First-principles data

## m-hafnium oxide, nearest-neighbor Si_Hf–Ta_Hf pair, charge 0, spin 1/2, about C1 symmetry, nucleus: O with 1 Si at 1.67 Å and 2 Hf at 2.13 to 2.18 Å, 1.67 Å from the atom with the most spin
HSE06 results
integrated p spin density inside the atomic PAW sphere: 0.038 electrons